Simulation summary

r2SCAN+rVV10 gives acetylacetone (enol) adsorbed on bare monoclinic HfO2(001) (coverage 0.95 per nm², intact) (remark: the surface is metastable, as it has a lower form; at best metastable, as a reacted form is lower in r2SCAN+rVV10; a bond of the surface opens) an adsorbate net charge from Bader analysis of -0.09 e and an adsorption-induced vacuum level shift of -0.56 eV.
r2SCAN predicts that interstitial H in α-quartz GeO2 [P3121] (charge +1) (remark: such values missed their lab check) has an O 1s XPS binding energy shift from the pristine host (initial-state approximation, one atom 3.4 Å away from the defect center) of 0.91 eV, a Ge 2p XPS binding energy shift from the pristine host (initial-state approximation, one atom 3.4 Å away from the defect center) of 0.53 eV and an O 1s XPS binding energy shift from the pristine host (initial-state approximation, one atom 3.7 Å away from the defect center) of 0.90 eV.
LDA predicts that wurtzite Al0.67Sc0.33N with 16.7% Ga on the cation sublattice ((0001) film at -2% biaxial strain, one quasi-random Al24Sc16Ga8N48 cell, lowest unconstrained path found for polarization reversal in 48 formula units) (remark: not checked against measurements) has a polarization switching barrier of 78.7 meV per formula unit.
LAK on r2SCAN geometries predicts that an O atom (bonded to 2 In and 1 Ga; 2.57 Å from the defect) at interstitial H (charge -1; as H on metal; nearest metals In at 1.9 Å, In at 2.0 Å, Ga at 3.2 Å, Ga at 3.3 Å and Ga at 3.4 Å) in InGaZnO4 (amorphous) (remark: such values missed their lab check; a learned potential made the glass; usually not the lowest form at this charge; includes a lasting rearrangement of the glass; the sign means little, as η is near 1) has an electric quadrupole coupling constant C_Q of the O-17 nucleus of -2.36 MHz.
HSE06+rVV10 on r2SCAN+rVV10 geometries gives single Sr atom on freestanding pristine monolayer MoS2 in the 1H phase (where it lands, in a periodic sheet of 81 atoms) (remark: the spin state depends on the k-mesh) an E_HOMO − E_vac (atom side) of -3.32 eV and a lowest unoccupied eigenvalue aligned to the electrostatic vacuum potential on the atom's side of -3.08 eV.
DD-PBE0 gives As substituting for Si at the Σ19 (331)[1-10] symmetric tilt grain boundary in diamond-cubic Si (charge +1, one solute atom per 0.97 nm²) (remark: not checked against measurements; no finite-size charge correction) a solute binding energy at the most stable site relative to a substitutional site in bulk Si, negative if bound of -0.14 eV.
PBEsol gives N1 Ta1 [P-6m2, hexagonal] (WC-type structure, in shear on (10-10) along [0001], other stresses relaxed) a true shear stress at a shear strain of 15% of 27.1 GPa and a true shear stress at a shear strain of 17.5% of 26.1 GPa.
r2SCAN gives an O atom (bonded to 2 In and 1 Ga; 3.17 Å from the defect) at an O vacancy (charge 0; the missing O was bonded to 3 In; nearest metals In at 1.3 Å, In at 1.9 Å, In at 2.5 Å, In at 3.6 Å and In at 3.6 Å) in amorphous In-Ga-Zn-O (In:Ga:Zn = 10:1:1) (remark: not checked against measurements; a learned potential made the glass; includes a lasting rearrangement of the glass; with the core hole its sign may differ) an initial-state O 1s core-level binding energy shift relative to the O average in the defect-free film of -0.41 eV and an initial-state O 1s core-level binding energy shift relative to the same atom in the defect-free structure of 0.08 eV.
ωB97M-V//ωB97X-D3(BJ) predicts that the gas-phase dissociation Ga(NEt2)⁺ → Ga + NEt2⁺ (rearranged) (remark: not checked against measurements) has a 0 K dissociation energy of 0.94 eV.
RPBE predicts that Ca1 F2 [Fm-3m, cubic] (fluorite-type structure, in shear on (001) along [100], other stresses relaxed) has a true shear stress at a shear strain of 1.4% of 0.32 GPa, a true shear stress at a shear strain of 3.5% of 0.80 GPa, a true shear stress at a shear strain of 7% of 1.59 GPa, a true shear stress at a shear strain of 10.5% of 2.36 GPa, a true shear stress at a shear strain of 14% of 3.11 GPa and a true shear stress at a shear strain of 17.5% of 3.82 GPa.
r2SCAN+rVV10 predicts that an N atom (bonded to 2 C and Hf, and to Si of the surface) of intact adsorbed Hf(NEtMe)4 on dried a-SiO2 slab with a free OH coverage of 1.4 nm⁻² and strained Si exposed at the surface (coverage 0.69 per nm²) (remark: one small patch, and a learned potential made the glass; the surface is metastable, as it has a lower form; at best metastable, as a reacted form is lower) has a length of the shortest nitrogen–carbon bond of 1.49 Å, a maximum N–C bond length of 1.50 Å, a bond length d(N-Hf) of 2.34 Å, a length of the N-Si bond to the substrate of 1.88 Å and a height above the topmost non-hydrogen atom of the adsorbate-free surface of 0.4 Å.
PBE0-D3(BJ)//ωB97X-D3(BJ) predicts that gaseous RhCp (remark: the singlet is spin-contaminated, so the true gap may be twice this) has an energy of the singlet state with respect to the triplet state of 26.3 kJ/mol.